Computed values

An O atom (bonded to Ru, and to Si of the surface; one of 4 alike) of intact adsorbed RuO4 on clean Si-Co-Si trilayer-terminated CoSi₂(111) (θ = 0.91 nm⁻²) was studied in r2SCAN ΔSCF on r2SCAN+rVV10 geometries (remark: not checked against measurements; partly dissociated, with a bond stretched by over 18%; may be in another magnetic state; at best metastable, as a reacted form is lower; a bond of the surface opens), where its core-level O 1s binding-energy shift (relative to O bonded to Ru in gaseous RuO4, after adding the adsorbate-free surface's work function) equals -5.25 eV, its initial-state part of the O 1s shift (relative to O bonded to Ru in gaseous RuO4, after adding the adsorbate-free surface's work function) equals -2.25 eV and its final-state (screening) part of the O 1s shift (relative to O bonded to Ru in gaseous RuO4, after adding the adsorbate-free surface's work function) equals -3.00 eV. Within DFT-r2SCAN, Ar at the Σ17 (530)[001] symmetrical tilt grain boundary in body-centred cubic Mo (most stable interstitial site, solute coverage of 1 atom per 0.87 nm²) (remark: this method missed its lab check) is found to have a segregation energy from a substitutional site in bulk Mo (negative if bound) of -0.97 eV.